Calculated properties

crystal & case & experiment & theory & remark & result \\
\hline
Ni(001) on SiC(10−10) (4H structure) & - & Ni on SiC (4H): Schottky barrier for electrons 1.65 eV ((0001) face, as deposited, C-V) & r²SCAN+rVV10 with HSE06 band edges & - & n-type Schottky barrier 1.74 eV \\
interface between TiN (001) and corundum-type In2O3 (0001) & - & - & r²SCAN+rVV10 with HSE06 band edges & - & n-type Schottky barrier -1.37 eV \\
Al on AlSb(001) & - & - & r²SCAN with HSE06 band edges & this method failed a lab check: a barrier's change between two contacts on one III–V crystal; this method failed a lab check: a barrier's change between two nitrides or other such compounds on Si or Ge & n-type Schottky barrier 0.95 eV; p-type Schottky barrier 0.62 eV \\
BeAu on InAlP2(110) & - & - & r²SCAN with HSE06 band edges & this method failed its lab check & n-type Schottky barrier 1.25 eV; p-type Schottky barrier 0.98 eV \\
interface between W (110) and LaAlO3 (10−14) & - & - & r²SCAN+rVV10 with HSE06 band edges & - & n-type Schottky barrier 1.41 eV \\
interface between Ni (001) and Sr-terminated SrZrO3 (101) & - & - & r²SCAN+rVV10 with HSE06 band edges & - & n-type Schottky barrier 2.03 eV \\
trigonal PtTe2 (0001)/tetragonal PdSe (100) Schottky contact & - & - & r²SCAN+rVV10 with HSE06 band edges & this method failed a lab check: a barrier's change between two metals on one substrate & n-type Schottky barrier 0.21 eV; p-type Schottky barrier 0.70 eV \\
interface between Fe (110) and PbO (001) & - & - & r²SCAN+rVV10 with HSE06 band edges & - & n-type Schottky barrier 0.59 eV \\
Hf5Ga3 contact on ZnO (0001) & - & - & r²SCAN with HSE06 band edges & this method failed its lab check & n-type Schottky barrier -0.41 eV; p-type Schottky barrier 2.91 eV \\
P63/mmc AuSn(10-11) on Ama2 Sr2SnS4(100) & - & - & r²SCAN+rVV10 with HSE06 band edges & this method failed a lab check: a barrier's change between two metals on one substrate & n-type Schottky barrier 1.11 eV; p-type Schottky barrier 2.47 eV \\
amorphous Zr0.7Mg0.3O1.7 on InGaAs2 & - & - & r²SCAN with hybrid band edges & a learned potential made the glass; this method failed its lab check & conduction band offset (Zr0.7Mg0.3O1.7 minus InGaAs2) 2.48 eV; valence band offset (barrier for holes from InGaAs2 into Zr0.7Mg0.3O1.7) 2.719 eV \\
Nb on CdS(0001) & - & - & r²SCAN with HSE06 band edges & this method failed a lab check: a barrier's change between two contacts on one III–V crystal; this method failed a lab check: a barrier's change between two nitrides or other such compounds on Si or Ge & n-type Schottky barrier -0.18 eV; p-type Schottky barrier 2.35 eV \\
substitutional Se on the Si site at the C54-TiSi2(311)/Si(111) interface & 1.3×10¹⁴ per cm² & - & r²SCAN & an idealized interface; this method failed its lab check & Φ_Bn 0.27 eV; hole barrier height 0.51 eV \\
film of a-Mg0.9Ta0.1O0.7N0.3 on InGaAs2 & - & - & r²SCAN with hybrid band edges & a learned potential made the glass; this method failed its lab check & conduction band offset (Mg0.9Ta0.1O0.7N0.3 minus InGaAs2) 1.885 eV; valence band offset (barrier for holes from InGaAs2 into Mg0.9Ta0.1O0.7N0.3) 1.733 eV \\
ZrNi contact on Si (111) & - & - & r²SCAN with HSE06 band edges & this method failed its lab check & n-type Schottky barrier 0.30 eV; p-type Schottky barrier 0.82 eV \\
Hf2Si on diamond(111) & - & - & r²SCAN with HSE06 band edges & this method failed its lab check & n-type Schottky barrier 4.10 eV; p-type Schottky barrier 1.20 eV \\